Simulation summary

Rb3PbCr2O4 (P1, #1)
functional: r2SCAN+rVV10
rigidity modulus: 14 GPa
elastic modulus: 36 GPa

NaH4F5 (I41/a, #88)
functional: DFT (PBE)
rigidity modulus: 6.5 GPa
elastic modulus: 17 GPa

TbPd2AgIn2 (P-3m1)
functional: DFT (PBE)
rigidity modulus: 25.7 GPa
elastic modulus: 70 GPa

LuRu3B2 (P6/mmm, #191)
functional: r2SCAN meta-GGA
rigidity modulus: 113.8 GPa
elastic modulus: 295 GPa

GdPt2Sn (P63/mmc)
functional: r2SCAN meta-GGA
rigidity modulus: 51.3 GPa
elastic modulus: 137 GPa

CsCl-type HfOs
functional: DFT (PBE)
rigidity modulus: 118.2 GPa
elastic modulus: 301 GPa

LaCoAl3 (I4mm, #107)
functional: r2SCAN meta-GGA
rigidity modulus: 49 GPa
elastic modulus: 123 GPa

TlScSb2O8 (Imm2, #44)
functional: r2SCAN+rVV10
rigidity modulus: 66 GPa
elastic modulus: 177 GPa

MgThSe3 (Pnma)
functional: r2SCAN+rVV10
rigidity modulus: 32 GPa
elastic modulus: 82 GPa

YbIn2Se4 (Cccm)
functional: r2SCAN+rVV10
rigidity modulus: 18 GPa
elastic modulus: 48 GPa

VCr2B2 (P42/mnm)
functional: r2SCAN meta-GGA
rigidity modulus: 226 GPa
elastic modulus: 544 GPa

ordered Ta0.5Nb0.5Ni2Ir (Amm2, #38)
functional: r2SCAN meta-GGA
rigidity modulus: 114 GPa
elastic modulus: 300 GPa

NbW8Cr (R3m)
functional: r2SCAN meta-GGA
rigidity modulus: 141 GPa
elastic modulus: 365 GPa

UO2F (P21/m, #11)
functional: r2SCAN+rVV10
rigidity modulus: 47 GPa
elastic modulus: 128 GPa

AlB2 (P6/mmm, #191)
functional: r2SCAN meta-GGA
rigidity modulus: 125 GPa
elastic modulus: 309 GPa
lab value: Young's modulus = 500 GPa (single crystal, platelets, tensile, in platelet plane)

Cs3AgPt2Te4 (C2/m, #12)
functional: r2SCAN meta-GGA
rigidity modulus: 9 GPa
elastic modulus: 25 GPa